Calculated properties

SrCaAuGa in R3m, no. 160 (constrained to the SrCaRhGa lattice) was studied in HISS+SOC, where its density of states within about 0.2 eV of the Fermi energy equals 0.602 states/eV per atom and its Fermi-surface average of v<sub>F</sub> equals 4.986 10⁵ m/s.
Within LAK, Ta<sub>2</sub>Nb<sub>2</sub>GeSi in P4mm, no. 99 is found to have a density of states within about 0.2 eV of the Fermi energy of 0.465 states/eV per atom.
Zr<sub>3</sub>MnO in Pm-3m, no. 221 (-3% uniaxial deformation along [110]) was studied in r2SCAN+SOC, where its density of states within about 0.2 eV of the Fermi energy equals 0.684 states/eV per atom, its maximum spin magnetic moment on a single atom equals 3.865 μB and its maximum absolute site-resolved orbital moment m<sub>orb</sub> equals 0.010 μB.
Within HSE06, Sc2HfRu2 in P-3m1 is found to have a density of states within about 0.2 eV of the Fermi energy of 0.507 states/eV per atom, an arithmetic mean of the Voigt and Reuss shear moduli of 35.02 GPa, an isotropic Young's modulus in the Voigt–Reuss–Hill (VRH) scheme of 95.93 GPa, an elastic stiffness constant C<sub>11</sub> of 184.6 GPa, an elastic stiffness constant C<sub>12</sub> of 98.38 GPa and an elastic stiffness constant C<sub>13</sub> of 105.9 GPa.
Ta2CrFe in Fm-3m (+3% biaxial strain in the (001) plane, other dimensions held) was studied in PBEsol, where its density of states within about 0.2 eV of the Fermi energy equals 0.548 states/eV per atom, its Fermi-surface average of v<sub>F</sub> equals 2.658 10⁵ m/s, its E<sub>strain</sub> equals 44.84 meV atom⁻¹ and its ⟨σ<sub>∥</sub>⟩ (tension positive) equals 15.94 GPa.
HfPtCu<sub>4</sub> in F-43m, no. 216 was studied in SCAN, where its density of states within about 0.2 eV of the Fermi energy equals 0.390 states/eV per atom.
Within PBEsol, LaPdGaSi in R3m, no. 160 is found to have a density of states within about 0.2 eV of the Fermi energy of 0.452 states/eV per atom, a Fermi-surface average of v<sub>F</sub> of 5.039 10⁵ m/s, an arithmetic mean of the Voigt and Reuss shear moduli of 44.09 GPa, an isotropic Young's modulus in the Voigt–Reuss–Hill (VRH) scheme of 115.3 GPa, an elastic stiffness constant C<sub>11</sub> of 187.2 GPa and an elastic stiffness constant C<sub>12</sub> of 88.73 GPa.
Within PBEsol, barium iron tantalate (Ba<sub>2</sub>FeTaO<sub>6</sub>) in Fm-3m, no. 225 (constrained to the Ba<sub>2</sub>AlTaO<sub>6</sub> lattice) is found to have a density of states within about 0.2 eV of the Fermi energy of 0.205 states/eV per atom, a spin polarization near the Fermi level of 11.03 % and a maximum spin magnetic moment on a single atom of 3.781 μB.
Within r2SCAN+SOC, ZrCu<sub>2</sub>Ge in P6<sub>3</sub>/mmc, no. 194 is found to have a density of states within about 0.2 eV of the Fermi energy of 0.131 states/eV per atom.
Within HSE06, Mn2B2Si in Cmmm (-1.6% biaxial strain in the (001) plane) is found to have a density of states within about 0.2 eV of the Fermi energy of 0.187 states/eV per atom, an E<sub>strain</sub> of 10.20 meV atom⁻¹ and a ⟨σ<sub>∥</sub>⟩ (tension positive) of -12.72 GPa.
In<sub>3</sub>PSb<sub>2</sub> in P3m1, no. 156 was studied in PBEsol, where its density of states within about 0.2 eV of the Fermi energy equals 0.058 states/eV per atom, its arithmetic mean of the Voigt and Reuss shear moduli equals 22.13 GPa, its isotropic Young's modulus in the Voigt–Reuss–Hill (VRH) scheme equals 57.57 GPa, its elastic stiffness constant C<sub>11</sub> equals 80.42 GPa, its elastic stiffness constant C<sub>12</sub> equals 33.39 GPa and its elastic stiffness constant C<sub>13</sub> equals 28.69 GPa.
Zr2TaRh in P4/mmm (on the lattice of Ti2TaRh) was studied in LAK, where its density of states within about 0.2 eV of the Fermi energy equals 0.674 states/eV per atom and its Fermi-surface average of v<sub>F</sub> equals 4.643 10⁵ m/s.
Ba3LaO4 in C2/m was studied in vdW-DF2, where its density of states within about 0.2 eV of the Fermi energy equals 0.262 states/eV per atom.
Within LAK, Hf<sub>2</sub>Ru<sub>3</sub>Ni in R-3m, no. 166 is found to have a density of states within about 0.2 eV of the Fermi energy of 1.065 states/eV per atom.
Within r2SCAN+SOC, C15 NbCo2 in Fd-3m (+3% uniaxial strain along [111], other dimensions held) is found to have a density of states within about 0.2 eV of the Fermi energy of 1.538 states/eV per atom, an E<sub>strain</sub> of 14.32 meV atom⁻¹ and a tension-positive uniaxial stress of 11.69 GPa.
CaHgNi<sub>4</sub> in F-43m, no. 216 was studied in LAK (remark: doubtful: the cells may be in different spin or electronic states, so their differences needn't come from the stated change), where its density of states within about 0.2 eV of the Fermi energy equals 0.888 states/eV per atom.
FeRh<sub>3</sub>Al<sub>2</sub> in P4/mmm, no. 123 (+3% uniaxial deformation along [100]) was studied in HSE06, where its density of states within about 0.2 eV of the Fermi energy equals 0.202 states/eV per atom, its spin polarization near the Fermi level equals -14.93 %, its maximum spin magnetic moment on a single atom equals 3.671 μB, its E<sub>strain</sub> equals 3.406 meV atom⁻¹ and its tension-positive uniaxial stress equals 5.758 GPa.
Within revTPSS, Sc2Y in I4/mmm is found to have a density of states within about 0.2 eV of the Fermi energy of 1.820 states/eV per atom and a Fermi-surface average of v<sub>F</sub> of 2.424 10⁵ m/s.
ZrIrAuAl in F-43m, no. 216 was studied in r2SCAN, where its density of states within about 0.2 eV of the Fermi energy equals 0.551 states/eV per atom and its Fermi-surface average of v<sub>F</sub> equals 5.010 10⁵ m/s.
La<sub>2</sub>AgAuIn<sub>2</sub>Ga<sub>4</sub> in C2, no. 5 ((001)-plane biaxial strain: +0.8%) was studied in HSE06, where its density of states within about 0.2 eV of the Fermi energy equals 0.209 states/eV per atom, its E<sub>strain</sub> equals 1.417 meV atom⁻¹ and its ⟨σ<sub>∥</sub>⟩ (tension positive) equals 1.173 GPa.
Within HSEsol+SOC, La<sub>2</sub>ZnSi in Pmc2<sub>1</sub>, no. 26 is found to have a density of states within about 0.2 eV of the Fermi energy of 0.848 states/eV per atom.
ordered TaW0.5Mo0.5P2 in Pmm2, no. 25 was studied in TM, where its density of states within about 0.2 eV of the Fermi energy equals 0.381 states/eV per atom.
SrCa<sub>2</sub>Au in P4mm, no. 99 was studied in HSE06, where its density of states within about 0.2 eV of the Fermi energy equals 0.703 states/eV per atom and its Fermi-surface average of v<sub>F</sub> equals 4.332 10⁵ m/s.
Sn<sub>9</sub>Si in R3m, no. 160 ((0001)-plane biaxial strain: +1%) was studied in r2SCAN, where its density of states within about 0.2 eV of the Fermi energy equals 0.045 states/eV per atom, its E<sub>strain</sub> equals 2.116 meV atom⁻¹ and its ⟨σ<sub>∥</sub>⟩ (tension positive) equals 0.984 GPa.
Within r2SCAN+rVV10, HfTiBS in R3m, no. 160 is found to have a density of states within about 0.2 eV of the Fermi energy of 0.421 states/eV per atom, a Fermi-surface average of v<sub>F</sub> of 4.032 10⁵ m/s, a ħω_p (directional average) of 3.707 eV, an intraband plasma energy for polarisation parallel to the basal plane of 4.311 eV, a Drude plasma energy ħω_p along the c axis of 2.013 eV and a (ρλ)_avg over directions of 15.58 10⁻¹⁶ Ω m².
Within HISS, CV<sub>2</sub> in P-3m1, no. 164 (-1.2% uniaxial deformation along [11-20]) is found to have a density of states within about 0.2 eV of the Fermi energy of 0.202 states/eV per atom, an E<sub>strain</sub> of -2.260 meV atom⁻¹ and a tension-positive uniaxial stress of -1.777 GPa.
Within HSEsol+SOC, hexagonal Ni<sub>3</sub>Sn (+2.4% uniaxial deformation along [1-100]) is found to have a density of states within about 0.2 eV of the Fermi energy of 0.321 states/eV per atom, an E<sub>strain</sub> of 5.133 meV atom⁻¹ and a tension-positive uniaxial stress of 5.532 GPa.
Within r2SCAN+rVV10, MoPtNi<sub>2</sub> in I-4m2, no. 119 is found to have a density of states within about 0.2 eV of the Fermi energy of 0.740 states/eV per atom, a Fermi-surface average of v<sub>F</sub> of 3.236 10⁵ m/s, a ħω_p (directional average) of 4.283 eV, an intraband plasma energy for polarisation parallel to the basal plane of 4.906 eV, a Drude plasma energy ħω_p along the c axis of 2.625 eV and a (ρλ)_avg over directions of 9.944 10⁻¹⁶ Ω m².
Fe2Co in I4/mmm (at 4 GPa) was studied in PBEsol+SOC, where its density of states within about 0.2 eV of the Fermi energy equals 0.560 states/eV per atom, its maximum spin magnetic moment on a single atom equals 2.601 μB and its maximum absolute site-resolved orbital moment m<sub>orb</sub> equals 0.068 μB.
CaLa<sub>2</sub>CrO<sub>6</sub> in R-3, no. 148 was studied in PBEsol+SOC, where its density of states within about 0.2 eV of the Fermi energy equals 0.581 states/eV per atom, its maximum spin magnetic moment on a single atom equals 1.890 μB and its maximum absolute site-resolved orbital moment m<sub>orb</sub> equals 0.062 μB.
BaSrNb<sub>2</sub>O<sub>6</sub> in Fm-3m, no. 225 was studied in TM, where its density of states within about 0.2 eV of the Fermi energy equals 0.250 states/eV per atom.
Within LDA (VWN), ScZrRuPt in F-43m, no. 216 is found to have a density of states within about 0.2 eV of the Fermi energy of 0.748 states/eV per atom and a Fermi-surface average of v<sub>F</sub> of 4.486 10⁵ m/s.